Computed values

When C at the Σ3 (112)[1-10] symmetric tilt grain boundary of bcc Ta (energetically preferred interstitial position, 0.80 nm² of boundary area per solute atom) is calculated with r2SCAN (remark: this method missed its lab check), the segregation energy with respect to the interstitial solute in bulk Ta (negative if bound) is -0.49 eV.

When a C atom (in a molecule with no bond to the surface; bonded to 4 C) of intact adsorbed tBuCOOH on (101) surface of α-cristobalite SiO<sub>2</sub> bearing 2.4 trimethylsiloxy and 2.4 OH groups per square nanometer (adsorbate coverage of 0.61 per nm²) is calculated with r2SCAN+rVV10 (remark: one of several forms of this termination; at best metastable, as a reacted form is lower), the d<sub>min</sub>(C–C) is 1.52 Å, the largest bonded C–C distance is 1.54 Å and the height along the surface normal, measured from the adsorbate-free slab's topmost heavy atom is 1.2 Å.